crystal, symmetry, system, functional, result, experiment
Bi1 In1 O2, #166, -, r²SCAN+rVV10, bulk modulus B0 129 GPa, -
Sc5As2Te4, P2/m, (11-1) surface, r2SCAN, surface energy 0.6 J/m^2, -
Cr3 Hf4 Na2 O24 Si3, #1, -, HSE06, theoretical min. direct gap 2.36 eV, -
As3 Te2, #166, -, "r²SCAN, from the Fermi surface", mean intraband plasma frequency at the r2SCAN level 5.27 eV, -
B2 F2 O3 Sn1, #157, -, rev-vdW-DF2, atomic volume 11 Å^3/atom, -
AgSbTeO6, Pna21, -, r2SCAN, mass density 6.69 g/cm³; cohesive energy of the solid 3.81 eV/atom, -
Cd2 Mg2 Se1 Te3, #5, -, perturbation theory (r²SCAN), ε∞ used in AMSET 5.9, -
BaAu2O4, I41/a, -, r2SCAN, mass density 9.18 g/cm³; decomposition energy (negative if stable) -226 meV atom⁻¹; cohesive energy of the solid 4.07 eV/atom, -
Cr2 Li5 O12 V5, #1, -, r²SCAN+U, E_f -2.4 eV/atom, -
Cs2 Se3 V1, #12, (20-1) face, r2SCAN, surface energy 0.2 J/m^2, -
Al6O3(PO4)4, C2, -, HSE06, "HSE06 differential Raman cross section per unit volume of the most intense peak above 50 cm⁻¹ 8.2 10⁻⁹ per cm and steradian; total Raman scattering efficiency above 50 cm⁻¹ (HSE06, LO modes excluded) 66.7 10⁻⁹ per cm and steradian; integrated intensity of the strongest Raman mode normalized to the total spectral area, calculated with HSE06 12 %; frequency of the highest optical mode at Γ calculated with the HSE06 hybrid functional, neglecting LO–TO splitting 1261 cm⁻¹", -
Al1 Bi1 S4 Si1, #68, -, r2SCAN, shear modulus 11 GPa; Young modulus 28 GPa, -
Bi2 Ca3 O8, #88, -, r2SCAN, net magnetization 0.0 μB/atom, -
chalcopyrite CuBTe2, -, -, HSE06+D3, theoretical band gap 1.8 eV, -
Ti3Ru3P2S, P-6, (20-21) surface, r²SCAN+rVV10, surface energy 2.0 J/m^2, -
Co1 H3 Ni5, #157, -, r2SCAN, "highest magnetic moment on any atom 1.90 μ_B; magnetic polarization J 0.00 T; abs((N_↑ − N_↓)/(N_↑ + N_↓)) at EF 0.00 %; lowest energy among non-FM spin configurations, referenced to FM -5 meV per magnetic atom", -
C1 N1 Ta4, #12, (111) face, r2SCAN, surface energy 2.3 J/m^2, -
CuPdO2, I41/amd, -, r²SCAN+U, mass density 7.18 g/cm³, -
RbGeF3, Pna21, -, DD-r²SCANH with spin-orbit coupling, theoretical band gap 8.0 eV, -
TlYHgTe3, Cmcm, -, r2SCAN, net magnetization 0.0 μB/atom, -
Ca1 Hg1 Po2, #166, -, r²SCAN+rVV10, net magnetization 0.0 μB/atom, -
Li2Y6N7, R-3m, -, PBEsol, phonon-limited resistivity along the most conductive direction at 300 K 68.76 uOhm cm; electrical resistivity anisotropy ratio (max/min) 2.34; Ziman resistivity ρe-ph at T = 77 K 5.27 uOhm cm; phonon-limited TCR at 300 K 0.460 % per K; Drude transport lifetime τtr at T = 300 K 16.4 fs; DFT-PBEsol intraband plasma frequency 1.87 eV, -
Co1 Ir4, #87, -, "r²SCAN, at 300 K with vibrations", vibrationally corrected r²SCAN volume at 300 K 13.74 Å^3/atom, -
BaZn2P2, I4/mmm, -, HSE06, E_f -0.8 eV/atom, -
Li1 Mg1 N4 W1 Y1, #7, -, r2SCAN, static k value 11, -
iridium diphosphide, #43, -, r2SCAN, E_f -0.8 eV/atom, -
Se1 Te1, #129, -, r2SCAN, E_f 0.2 eV/atom, -
La1 S1 Se1, #14, -, TASK, theoretical Eg^dir − Eg (TASK) 1.06 eV, -
Li2MgMn3GeAs2, P4/nmm, -, r2SCAN, mass density 4.52 g/cm³; decomposition energy (negative if stable) 38 meV atom⁻¹; cohesive energy of the solid 3.24 eV/atom; density of states at the Fermi level 0.15 per eV per atom, -
O10 Sb1 V3, #1, -, "Meep, on r²SCAN+rVV10 with the gap of HSE06", wire-grid polarizer extinction ratio at 248 nm 47.2 dB; optical transmission through the wire-grid polarizer (WGP) at 248 nm 41 %, -
Ca1 In1 Sr1 Te4 Y1, #10, "temperature: 300, mass of: Sr, mass: 137.3", "Boltzmann equation in r²SCAN, with Sr's mass set to 137.3", "average lattice thermal conductivity at 300 K (BTE, r2SCAN) with the atomic mass of one element changed 1.74 W/m-K; lattice thermal conductivity along the most conductive direction at 300 K (BTE, r2SCAN, atomic mass of one element changed) 1.95 W/m-K; smallest principal component of the lattice thermal conductivity tensor at 300 K from the Boltzmann transport equation with r²SCAN and a modified mass for one element 1.54 W/m-K; κ_lat anisotropy ratio (max/min) at 300 K from the r2SCAN phonon BTE with mass substitution on a single element 1.27; κ_lat (avg., isotopically pure, 300 K, r2SCAN-BTE, mass of one element modified) 1.75 W/m-K; average frequency-normalised phonon broadening at 300 K from Boltzmann transport in r2SCAN with a modified mass for one element 2.30 %", -
wurtzite boron nitride, -, temperature: 300, HSE06, "κL along c at 300 K (HSE06, phonon BTE) 726.50 W/m-K; κL enhancement of the isotopically pure crystal over natural abundance at 300 K in HSE06 91.0 %", "BN (hexagonal (α-BN), P63/mmc): thermal conductivity = 2.9 W/(m K) (along c)"